Calculated properties

At the a constant relaxation time in r²SCAN with spin-orbit coupling level, tetragonal Pt2SeS (P-4m2) (temperature: 300, doping: 20) shows a constant-relaxation-time thermoelectric power for 10²⁰ electrons/cm³ at 300 K of -117 μV/K and a Seebeck coefficient at 300 K and a hole concentration of 10²⁰ cm⁻³ in the constant relaxation time approximation of 195 μV/K.
According to a constant relaxation time in r²SCAN with spin-orbit coupling, Nb2BeBP (P-6m2) (temperature: 300, doping: 20) has a constant-relaxation-time thermoelectric power for 10²⁰ electrons/cm³ at 300 K of -6 μV/K and a Seebeck coefficient at 300 K and a hole concentration of 10²⁰ cm⁻³ in the constant relaxation time approximation of -4 μV/K.
According to a constant relaxation time in r²SCAN with spin-orbit coupling, rhombohedral Bi2Sb2Te3 (R-3m) (temperature: 300, doping: 20) has a constant-relaxation-time thermoelectric power for 10²⁰ electrons/cm³ at 300 K of -121 μV/K and a Seebeck coefficient at 300 K and a hole concentration of 10²⁰ cm⁻³ in the constant relaxation time approximation of 80 μV/K.
At the a constant relaxation time in r²SCAN with spin-orbit coupling level, cubic NiP2 (Pa-3) (temperature: 300, doping: 20) shows a constant-relaxation-time thermoelectric power for 10²⁰ electrons/cm³ at 300 K of 36 μV/K and a Seebeck coefficient at 300 K and a hole concentration of 10²⁰ cm⁻³ in the constant relaxation time approximation of 100 μV/K.
At the a constant relaxation time in r²SCAN with spin-orbit coupling level, hexagonal SnHgCa (P63mc) (temperature: 300, doping: 20) shows a constant-relaxation-time thermoelectric power for 10²⁰ electrons/cm³ at 300 K of -42 μV/K and a Seebeck coefficient at 300 K and a hole concentration of 10²⁰ cm⁻³ in the constant relaxation time approximation of -21 μV/K.
At the a constant relaxation time in r²SCAN with spin-orbit coupling level, cubic AuCaAs (F-43m) (temperature: 300, doping: 20) shows a constant-relaxation-time thermoelectric power for 10²⁰ electrons/cm³ at 300 K of -116 μV/K and a Seebeck coefficient at 300 K and a hole concentration of 10²⁰ cm⁻³ in the constant relaxation time approximation of 52 μV/K.
According to a constant relaxation time in PBE with spin-orbit coupling, Hf2BrCl (R3m) (temperature: 300, doping: 20) has a constant-relaxation-time thermoelectric power for 10²⁰ electrons/cm³ at 300 K of -98 μV/K and a Seebeck coefficient at 300 K and a hole concentration of 10²⁰ cm⁻³ in the constant relaxation time approximation of 21 μV/K.
According to a constant relaxation time in r²SCAN, monoclinic SnPbI4 (P21/m) (temperature: 300, doping: 20) has a constant-relaxation-time thermoelectric power for 10²⁰ electrons/cm³ at 300 K of -198 μV/K and a Seebeck coefficient at 300 K and a hole concentration of 10²⁰ cm⁻³ in the constant relaxation time approximation of 162 μV/K.
At the a constant relaxation time in r²SCAN with spin-orbit coupling level, rhombohedral Bi2SCl (R-3m) (temperature: 300, doping: 20) shows a constant-relaxation-time thermoelectric power for 10²⁰ electrons/cm³ at 300 K of -64 μV/K and a Seebeck coefficient at 300 K and a hole concentration of 10²⁰ cm⁻³ in the constant relaxation time approximation of 93 μV/K.
According to a constant relaxation time in r²SCAN with spin-orbit coupling, orthorhombic Hg3TeS2 (Imm2) (temperature: 300, doping: 20) has a constant-relaxation-time thermoelectric power for 10²⁰ electrons/cm³ at 300 K of -24 μV/K and a Seebeck coefficient at 300 K and a hole concentration of 10²⁰ cm⁻³ in the constant relaxation time approximation of 110 μV/K.
At the a constant relaxation time in PBEsol with spin-orbit coupling level, cubic TlTbLi2 (Fm-3m) (temperature: 300, doping: 20) shows a constant-relaxation-time thermoelectric power for 10²⁰ electrons/cm³ at 300 K of -20 μV/K and a Seebeck coefficient at 300 K and a hole concentration of 10²⁰ cm⁻³ in the constant relaxation time approximation of -19 μV/K.